compound, system, method, remark, charge state q of lowest formation energy for E_F from VBM to CBM of bixbyite In2O3 [e]
near-interface O vacancy with 2 incorporated F atoms in an amorphous Al2O3/bixbyite In2O3(001) stack, 1.9 Å into the amorphous Al2O3 from interface 1, HISS, one site in one model; shallow levels aren't counted, 0.00